Crystal, Space group, System, Functional, Remark, Result
MoNbSe4, P-6m2, -, optB86b-vdW, -, crystal density 6.65 g/cm³; decomposition energy ΔE_d (compound minus competing phases) 14 meV/atom; N(E_F) 0.48 per eV per atom
Cs2HfS3, Cmcm, -, hybrid DFT (HSE06), -, calculated E_gap 2.93 eV
BiAu5K12, Immm, -, DFT (r2SCAN), the magnetic order is undecided, largest atomic magnetic moment 0.07 μB; magnetization 0.02 T; unsigned degree of spin polarisation at E_F 29 %
AlNdBaO4, I4mm, -, DFT (r2SCAN), -, modulus of elasticity in shear 79 GPa; modulus of elasticity 201 GPa
defect chalcopyrite Ga2CdSe4, -, -, "a thermal average over PBEsol's bands (fitted to HSE06's, with spin-orbit coupling)", -, hole conductivity effective mass (HSE06 bands) 0.850 m₀
Bi5Se5S2, C2/m, (001) surface, r2SCAN+rVV10, -, surface energy σ 0.30 J m-2
Sn2Mo, I4/mmm, -, DFT (r2SCAN), -, ΔE_f 0.17 eV per atom
Ag2InGaTe4, I-4, -, DFT (r2SCAN), -, crystal density 5.84 g/cm³; decomposition energy ΔE_d (compound minus competing phases) 2 meV/atom; cohesive energy (E_coh) 2.86 eV per atom
Y6C2N, C2/m, (40-1) surface, r2SCAN+rVV10, -, electron work function 3.26 eV
IrY2O6, P21/c, -, DFT (r2SCAN), -, largest atomic magnetic moment 1.13 μB; magnetization 0.00 T; magnetic energy difference ΔE = E_other − E_FM (lowest-energy other order) -30 meV per magnetic atom
SnCdAg2Te4, I-42m, -, DFT (r2SCAN), -, calculated E_gap 0.15 eV
Cu3SrSi2, P6/mmm, spin-orbit: if heavy, anisotropic Eliashberg theory in r2SCAN, -, "superconducting transition temperature from anisotropic Eliashberg theory in r2SCAN, including any correction for spin-orbit coupling 2.1 K"
α-Zr, -, -, DFT (r2SCAN), -, attenuation length at a wavelength of 30.4 nm from time-dependent DFT 9.2 nm; attenuation length at a wavelength of 58.4 nm from time-dependent DFT 66.0 nm; TDDFT reflectance at 30.4 nm 2.86 %; TDDFT reflectance at 58.4 nm 1.42 %
Ba3GaSbO7, I4mm, -, hybrid DFT (HSE06), -, volume 15.0 Å³/atom
Cu10YBa, Pmmm, -, DFT (r2SCAN), -, calculated E_gap 0.00 eV
GaFe5, Cmmm, -, DFT (r2SCAN), -, B_0 152 GPa
LaNbSi, P4/nmm, -, vdW-DF-cx, -, calculated E_gap 0.00 eV
bixbyite Gd2O3, -, -, DFT (r2SCAN), the magnetic order is undecided, largest atomic magnetic moment 6.86 μB; magnetization 0.00 T; magnetic energy difference ΔE = E_other − E_FM (lowest-energy other order) -5 meV per magnetic atom
Ag3Pt, Pm-3m, -, DFT (r2SCAN), -, electron–phonon coupling constant times mean square phonon energy in r2SCAN 25 meV²; ω_log (r2SCAN) 11.8 meV
Li4Sn5O12, C2/c, -, r2SCAN+U, -, B_0 95 GPa
ZnMgS2, Pna21, temperature: 300, Boltzmann equation in r2SCAN+rVV10, -, "mean phonon thermal conductivity κ_ph at 300 K calculated using r2SCAN with van der Waals corrections 12.6 W/m-K; minimum over directions of the lattice thermal conductivity κ_l at 300 K from r2SCAN Boltzmann transport 11.71 W/m-K; ratio of κ_L in the most conductive direction to that in the least conductive at 300 K (Boltzmann transport, r²SCAN) 1.17; mean relative phonon linewidth at 300 K (BTE, r2SCAN) 1.10 %; r2SCAN BTE coherent share of κ_lat at 300 K 1.00 %"
CuGaGeTe4, I-4, (112) surface, DFT (r2SCAN), may be polar, surface energy σ 0.42 J m-2
InGeSe(0001) surface, R-3m, -, DFT (r2SCAN), -, surface energy σ 0.03 J m-2
6H-MoCr2Ba3O9, -, -, DFT (r2SCAN), -, largest atomic magnetic moment 2.22 μB; magnetization 0.00 T; magnetic energy difference ΔE = E_other − E_FM (lowest-energy other order) -99 meV per magnetic atom